Simulation summary

crystal & symmetry & system & functional & remark & ΔE$_f$ [eV] \\
\hline
trigonal Au$_3$Ag$_7$Zn & No. 143 & neutral gold self-interstitial (Au$_\text{i}$), 33-atom host supercell, chemical potentials taken from the elemental phases & PBEsol & - & -0.76 \\
trigonal Nb$_{10}$Si$_7$ & No. 162 & neutral vacancy on the silicon sublattice (V$_\text{Si}$) (6-fold site), supercell of 34 atoms, under niobium-rich conditions & r²SCAN-L & doubtful: it includes the strain energy of another functional's geometry & -0.11 \\
tetragonal YPd$_5$Ga & No. 123 & neutral vacancy on the yttrium sublattice (V$_\text{Y}$), 28-atom host supercell, chemical potentials taken from the elemental phases & r2SCAN & - & 5.51 \\
orthorhombic Hf$_2$TaGe$_6$ & No. 21 & neutral vacancy on the germanium sublattice (V$_\text{Ge}$) (next to 5 Ge, 4 Hf and 1 Ta), 36-atom host supercell, chemical potentials taken from the elemental phases & PBEsol & - & 2.46 \\